AlHf4N4 (space group I4/m) by PET-OMat-S (machine-learned potential) (remark: without LO-TO splitting) => maximum zone-center phonon frequency (no LO-TO splitting) 536 cm^-1
CdZn4S5 (space group R3m) by Stillinger-Weber (force field) (remark: without LO-TO splitting) => maximum zone-center phonon frequency (no LO-TO splitting) 463 cm^-1
Rb2CaCd2Te4 (rubidium calcium cadmium telluride) (space group C2/m), on the lattice of Cs2CaCd2Te4 by r2SCAN (remark: without LO-TO splitting) => maximum zone-center phonon frequency (no LO-TO splitting) 184 cm^-1
B3 BeS, +3% biaxial strain in the (001) plane by PET-OMat-S (machine-learned potential) (remark: without LO-TO splitting) => maximum zone-center phonon frequency (no LO-TO splitting) 531 cm^-1